DFT results

With HSE06, we obtain for the B(Ga)–Cd(Ga) pair in GaN (charge 0, spin 1/2, about C1 symmetry, nucleus: Ga with 4 N at 1.94 to 2.00 Å, 3.28 Å from the atom with the most spin) (remark: the isotropic part lacks core polarization) an isotropic hf interaction constant a of ⁶⁹Ga of -13.0 MHz and an anisotropic part (A∥ − a_iso)/2 of the ⁶⁹Ga hyperfine interaction of 0.52 MHz.